Measurements on Ti3GeC2 (P63/mmc) find a density of 5.55 g/cm³ (theoretical density from lattice parameters). r2SCAN meta-GGA predicts that 312 MAX phase Ti3GeC2 has a ρ of 5.42 g/cc, an energy above the lowest-energy combination of other phases of -9 meV atom⁻¹, a cohesive energy of the solid of 6.47 eV per atom and a DOS at EF of 0.33 per eV per atom.

r2SCAN meta-GGA gives Ti5N4 (C2/m) a ρ of 5.20 g/cc, a cohesive energy of the solid of 6.53 eV per atom and a DOS at EF of 0.50 per eV per atom.

r²SCAN+U gives YVO3 (Pnma) a ρ of 5.56 g/cc.

r2SCAN meta-GGA gives ordered Hf0.5Ti0.5Rh (P4/mmm) a ρ of 11.30 g/cc, an energy above the lowest-energy combination of other phases of 61 meV atom⁻¹, a cohesive energy of the solid of 6.31 eV per atom and a DOS at EF of 0.89 per eV per atom.

HSE06 hybrid DFT predicts that Sr7Ag8Cd(AsO4)8 (Cm) has a ρ of 5.30 g/cc and an energy above the lowest-energy combination of other phases of 12 meV atom⁻¹.

r2SCAN meta-GGA predicts that NaPd2 (Fd-3m) has a ρ of 7.37 g/cc, a cohesive energy of the solid of 3.27 eV per atom and a DOS at EF of 0.505 per eV per atom.

r²SCAN+D4 predicts that tetragonal LaBiOS2 has a ρ of 6.23 g/cc and an energy above the lowest-energy combination of other phases of -4 meV atom⁻¹.

r2SCAN meta-GGA gives NbIrSi (Pnma) a ρ of 11.72 g/cc, an energy above the lowest-energy combination of other phases of -209 meV atom⁻¹, a cohesive energy of the solid of 7.01 eV per atom and a DOS at EF of 0.19 per eV per atom.

r2SCAN meta-GGA predicts that V6AlSn (Pm-3) (non-spin-polarized) has a ρ of 6.52 g/cc, a cohesive energy of the solid of 4.48 eV per atom and a DOS at EF of 1.991 per eV per atom.

r²SCAN+U+rVV10 predicts that Ni2ScSbO6 (R3) has a ρ of 5.85 g/cc and an energy above the lowest-energy combination of other phases of 3 meV atom⁻¹.

r2SCAN meta-GGA gives Sr4CaAu2O8 (I4/mmm) a ρ of 6.90 g/cc, an energy above the lowest-energy combination of other phases of 43 meV atom⁻¹ and a cohesive energy of the solid of 4.75 eV per atom.

r²SCAN+rVV10 predicts that La2GaGe2 (Immm) has a ρ of 6.72 g/cc, an energy above the lowest-energy combination of other phases of 111 meV atom⁻¹, a cohesive energy of the solid of 4.72 eV per atom and a DOS at EF of 0.57 per eV per atom.

r²SCAN+rVV10 predicts that Hg6Cd (P4/mmm) has a ρ of 12.54 g/cc, a cohesive energy of the solid of 0.79 eV per atom and a DOS at EF of 0.29 per eV per atom.

r²SCAN+U gives Li2CoW2O8 (P-1) a ρ of 6.95 g/cc and an energy above the lowest-energy combination of other phases of -9 meV atom⁻¹.

r2SCAN meta-GGA gives Ti2ZnN (P63/mmc) a ρ of 5.59 g/cc, an energy above the lowest-energy combination of other phases of 38 meV atom⁻¹, a cohesive energy of the solid of 5.04 eV per atom and a DOS at EF of 0.47 per eV per atom.

r²SCAN+rVV10 gives Li2BaAu3 (Cmcm) a ρ of 9.51 g/cc, an energy above the lowest-energy combination of other phases of 19 meV atom⁻¹, a cohesive energy of the solid of 3.40 eV per atom and a DOS at EF of 0.33 per eV per atom.